Computed values

(110) tetragonal TlInSe₂ surface (I4/mcm); the study of adsorption in HSE06+D4 (starting from r2SCAN's structures); O adsorption energy (HSE06+D4): 1.97 eV; S adsorption energy (HSE06+D4): 0.30 eV; HSE06-D4 adsorption energy of O relative to that of S: 1.67 eV
cesium-intercalated graphite (CsC₈) (P6₂22), (0001) surface plane; the study of adsorption in HSE06+D4 (starting from r2SCAN's structures) (remark: on one of two sides that nearly tie); O adsorption energy (HSE06+D4): 1.34 eV
AlSi4C4N (Pmn21), (010) surface, slab: large; the study of adsorption in HSE06+D4 (starting from r2SCAN's structures); O adsorption energy (HSE06+D4): 1.39 eV; S adsorption energy (HSE06+D4): -0.38 eV; HSE06-D4 adsorption energy of O relative to that of S: 1.77 eV
(010) Sc₂SiSb surface (Cmcm); the study of adsorption in HSE06+D4 (starting from r2SCAN's structures); O adsorption energy (HSE06+D4): -0.10 eV
La₂Tl₅Sn₃ intermetallic (Cmmm), (010) surface plane; the study of adsorption in HSE06+D4 (starting from r2SCAN's structures); O adsorption energy (HSE06+D4): 0.06 eV
potassium carbide KC₈ (Fddd), (001) surface plane; the study of adsorption in HSE06+D4 (starting from r2SCAN's structures); O adsorption energy (HSE06+D4): 0.36 eV
barium strontium carbide Ba₂Sr₄C₉ (C2/m), (001) surface plane; the study of adsorption in HSE06+D4 (starting from r2SCAN's structures); O adsorption energy (HSE06+D4): 0.11 eV; S adsorption energy (HSE06+D4): -1.82 eV; HSE06-D4 adsorption energy of O relative to that of S: 1.92 eV
ZnIn2GeN4 (Pna21), (010) surface; the study of adsorption in HSE06+D4 (starting from r2SCAN's structures); O adsorption energy (HSE06+D4): 2.07 eV; S adsorption energy (HSE06+D4): -0.60 eV; HSE06-D4 adsorption energy of O relative to that of S: 2.67 eV
magnesium indium tin nitride MgIn₂SnN₄ (Pmn2₁), (010) surface plane; the study of adsorption in HSE06+D4 (starting from r2SCAN+rVV10's structures); O adsorption energy (HSE06+D4): 2.01 eV; S adsorption energy (HSE06+D4): -0.70 eV; HSE06-D4 adsorption energy of O relative to that of S: 2.71 eV
cadmium gallium telluride Cd₂Ga₂Te₅ (C2), (001) surface plane; the study of adsorption in HSE06+D4 (starting from r2SCAN+rVV10's structures); O adsorption energy (HSE06+D4): 1.79 eV; S adsorption energy (HSE06+D4): 0.30 eV; HSE06-D4 adsorption energy of O relative to that of S: 1.49 eV
Sc2HfC3 (Immm), (112) surface; the study of adsorption in HSE06+D4 (starting from r2SCAN's structures); O adsorption energy (HSE06+D4): -2.88 eV
In3AlN4 (Pmn21), (210) surface; the study of adsorption in HSE06+D4 (starting from r2SCAN's structures); O adsorption energy (HSE06+D4): 1.63 eV; S adsorption energy (HSE06+D4): -0.80 eV; HSE06-D4 adsorption energy of O relative to that of S: 2.43 eV